DFT results

Bi$_{2}$SnZr$_{6}$ (#189) | r2SCAN meta-GGA | interband ε2 (0.5 eV): 38 | interband ε2 (0.75 eV): 40 | interband ε2 (1 eV): 34 | interband ε2 (1.25 eV): 36 | interband ε2 (1.5 eV): 37 | interband ε2 (2 eV): 17
Ca4SbI5 (C2/m) | r²SCAN+rVV10 | hole mass (along b): 0.28 m_e | hole mass (at 9° from c): 5.4 m_e | hole mass (at 9° from the normal to the bc plane): 11 m_e
Y2AcIn3Te6 (C2/m) | r²SCAN+rVV10 | field gradient Vzz (Y): -0.77 ×10²¹ V/m² | field gradient's asymmetry (Y): 0.85 | field gradient Vzz (Ac): 4.30 ×10²¹ V/m² | field gradient's asymmetry (Ac): 0.87
BiI$_{3}$O$_{9}$ (#14) | r2SCAN meta-GGA | electron mass (along a): 0.45 m_e | electron mass (along b): 1.2 m_e | electron mass (normal to the ab plane): 1.3 m_e
Tl2FeRhO6 (R3) | r²SCAN+U | formation energy: -1.1 eV/atom
NiSb$_{2}$Zr$_{2}$ (#194) | r2SCAN meta-GGA | states at the Fermi level per eV per atom of its element (Zr 4d): 0.41 | states at the Fermi level per eV per atom of its element (Ni 3d): 0.14 | states at the Fermi level per eV per atom of its element (Sb 5s): 0.005 | states at the Fermi level per eV per atom of its element (Sb 5p): 0.033
IrSbTi$_{6}$ (#200) | r2SCAN meta-GGA | shear modulus: 48.2 GPa | Young's modulus: 130 GPa | Poisson ratio: 0.35 | density: 7.54 g/cm³ | hydrostatic bulk modulus: 144 GPa | universal anisotropy index: 0.33
Al$_{2}$SiTe$_{6}$ (#15) | r²SCAN+rVV10 | mean Bader charge (Al): 1.93 e | mean Bader charge (Si): 0.77 e | mean Bader charge (Te): -0.77 e